DFT results

Within HSE06, the Nb4Mo(110) surface (I4/m, #87) (slab thickness = 5.1 Å) (remark: doubtful: it includes the strain energy of another functional's geometry) is found to have a γ_surf of 2.70 J/m2.
Within r2SCAN, P substituting for S (5-fold site) in CsLiMgS2 (C2/m, #12) (sublattice concentration 1/12) is found to have a substitution energy of 3.34 eV.
Within PBEsol, Hf2Zr2Nb3N7 (C2/m, #12) is found to have an elastic-constant Debye temperature TD of 584.0 K.
Within PET-OMat-S+D3(BJ) (machine-learned potential), Ti substituting for Ga in GaS (R-3m, #166) (sublattice concentration 1/14) is found to have a substitution energy of 0.29 eV.